When MgMnIr2 [P4/mmm] is calculated with r2SCAN, the avg. Bader vol. (Mg) is 4.8 Å3, the avg. Bader vol. (Mn) is 9.2 Å3 and the avg. Bader vol. (Ir) is 21.4 Å3.
When Tl₆PoO₆ [R-3] is calculated with r2SCAN, the avg. Bader vol. (Tl) is 27.8 Å3, the avg. Bader vol. (Po) is 12.0 Å3 and the avg. Bader vol. (O) is 13.9 Å3.
When In₅CoSr [P4/mmm] is calculated with r2SCAN, the avg. Bader vol. (Sr) is 18.3 Å3, the avg. Bader vol. (Co) is 16.7 Å3 and the avg. Bader vol. (In) is 26.4 Å3.
We ran r2SCAN+rVV10 on CaZnBi2 [I4/mmm] and found that its avg. Bader vol. (Ca) is 15.3 Å3, its avg. Bader vol. (Zn) is 18.6 Å3 and its avg. Bader vol. (Bi) is 37.2 Å3.
We ran r2SCAN on Co₂Mg₃Nd₄ [P2/m] and found that its avg. Bader vol. (Nd) is 26.6 Å3, its avg. Bader vol. (Mg) is 25.0 Å3 and its avg. Bader vol. (Co) is 26.2 Å3.
When In₂CeNaI₆ [R3] is calculated with r2SCAN+U, the avg. Bader vol. (Na) is 10.6 Å3, the avg. Bader vol. (Ce) is 22.6 Å3, the avg. Bader vol. (In) is 34.8 Å3 and the avg. Bader vol. (I) is 55.4 Å3.
When UCa₄K₂Si₄O₁₆ [P-1] is calculated with r2SCAN, the avg. Bader vol. (K) is 21.7 Å3, the avg. Bader vol. (Ca) is 12.3 Å3, the avg. Bader vol. (U) is 14.5 Å3, the avg. Bader vol. (Si) is 2.8 Å3 and the avg. Bader vol. (O) is 17.1 Å3.
We ran r2SCAN on FrTe₂O₆ [R-3m] and found that its avg. Bader vol. (Fr) is 38.2 Å3, its avg. Bader vol. (Te) is 9.6 Å3 and its avg. Bader vol. (O) is 14.3 Å3.
When Pt3Ag2 [I4/mmm] is calculated with r2SCAN, the avg. Bader vol. (Pt) is 16.2 Å3 and the avg. Bader vol. (Ag) is 15.6 Å3.
We ran r2SCAN+rVV10 on GaInLa₂Te₅ [Cmc2₁] and found that its avg. Bader vol. (La) is 24.0 Å3, its avg. Bader vol. (In) is 24.2 Å3, its avg. Bader vol. (Ga) is 17.7 Å3 and its avg. Bader vol. (Te) is 39.2 Å3.
When KBr₂Cl₆ [C2/c] is calculated with r2SCAN+rVV10, the avg. Bader vol. (K) is 19.8 Å3, the avg. Bader vol. (Br) is 28.4 Å3 and the avg. Bader vol. (Cl) is 30.1 Å3.
When ZnAu₄Sc₂Y [R-3m] is calculated with r2SCAN, the avg. Bader vol. (Y) is 15.2 Å3, the avg. Bader vol. (Sc) is 10.9 Å3, the avg. Bader vol. (Au) is 26.6 Å3 and the avg. Bader vol. (Zn) is 13.7 Å3.
When Ga₈PdLa₂ [P4/mmm] is calculated with r2SCAN, the avg. Bader vol. (La) is 21.4 Å3, the avg. Bader vol. (Pd) is 20.0 Å3 and the avg. Bader vol. (Ga) is 20.5 Å3.
We ran r2SCAN on PtRh₂Nb₃ [P4/mmm] and found that its avg. Bader vol. (Nb) is 13.5 Å3, its avg. Bader vol. (Rh) is 17.5 Å3 and its avg. Bader vol. (Pt) is 19.3 Å3.
When Mn₈Si [Fmm2] is calculated with r2SCAN, the avg. Bader vol. (Mn) is 13.1 Å3 and the avg. Bader vol. (Si) is 16.8 Å3.
When Bi2MgO5 [Cmcm] is calculated with r2SCAN, the avg. Bader vol. (Bi) is 16.2 Å3, the avg. Bader vol. (Mg) is 5.2 Å3 and the avg. Bader vol. (O) is 16.9 Å3.